Computed values

Co on the Ni site at the (110) twin boundary in MnP-type NiSi, one Ni atom replaced by solute per 0.68 nm² of GB, 2.7 Å from the boundary plane by r2SCAN (remark: not checked against measurements) → segregation energy from substitutional solution in the NiSi bulk (negative when the solute is bound) 0.05 eV